hexagonal Hf10In3Sb3 (P-62m), neutral oxygen interstitial defect, 32-atom supercell / DFT-HSE06 / DOS within ~0.4 eV of EF: 0.442 states/eV per atom